First-principles data

- Zr6AlTe2 in P31m, neutral Zr-on-Te antisite, 27-atom cell: r2SCAN density of states within about 0.4 eV of the Fermi energy 0.711 states/eV per atom